formula  space group  system  method  remark  result
TiTaW2  F-43m  -  r²SCAN+SOC  -  density of states within about 0.2 eV of the Fermi level 1.104 states/eV per atom; mean Fermi velocity 5.072 10⁵ m/s
cobalt  -  slab model of the (0001) surface, about 10 Å thick, with iridium in place of the outermost cobalt  DFT (r2SCAN)  -  density of states within about 0.2 eV of the Fermi level 0.991 states/eV per atom; spin polarisation near the Fermi level -44.54 %; largest spin moment on one atom 1.988 μB
tetragonal Mg₂ZrTi (110)  P4mm, tetragonal  8.4 Å thin film  DFT (PBEsol)  -  density of states within about 0.2 eV of the Fermi level 1.179 states/eV per atom
monoclinic Ag₈Sn₃ (100)  C2/m, monoclinic  9.1 Å thin film  hybrid DFT (HSE06)  doubtful  density of states within about 0.2 eV of the Fermi level 0.299 states/eV per atom
PdZrSb2  P4/nmm  (100) surface, 8.5 Å film  r²SCAN+SOC  -  density of states within about 0.2 eV of the Fermi level 0.652 states/eV per atom
Mg6PtAg2  P-3m1  (10-11) surface, 14.7 Å film  mBEEF  -  density of states within about 0.2 eV of the Fermi level 0.388 states/eV per atom
aluminum diboride  -  slab model of the (101̄1) surface, about 10 Å thick, with titanium in place of the outermost aluminum  DFT (r2SCAN)  -  density of states within about 0.2 eV of the Fermi level 0.353 states/eV per atom
orthorhombic nickel monoboride (001)  Pnma, orthorhombic  11.8 Å thin film  BEEF-vdW  -  density of states within about 0.2 eV of the Fermi level 0.415 states/eV per atom
tetragonal RuCu₂Al₃ (110)  P4/mmm, tetragonal  12.8 Å thin film  BEEF-vdW  -  density of states within about 0.2 eV of the Fermi level 0.314 states/eV per atom
monoclinic Fe₂Pt₂Pd₅ (010)  C2/m, monoclinic  7.6 Å thin film  HISS  doubtful: the cells may be in different spin or electronic states, so their differences needn't come from the stated change  density of states within about 0.2 eV of the Fermi level 0.351 states/eV per atom; spin polarisation near the Fermi level -40.71 %; largest spin moment on one atom 3.620 μB
ScNbGe  -  slab model of the (001) surface, ≈7-Å-thick layer with the outermost Sc substituted by Sb, indices in the ordered crystal's lattice basis  hybrid DFT (HSE06)  doubtful  density of states within about 0.2 eV of the Fermi level 0.325 states/eV per atom
hexagonal Nb₂Mn₃Al (101̄0)  P6₃/mmc, hexagonal  8.3 Å thin film  DFT (PBEsol)  -  density of states within about 0.2 eV of the Fermi level 1.291 states/eV per atom; spin polarisation near the Fermi level 7.30 %; largest spin moment on one atom 3.077 μB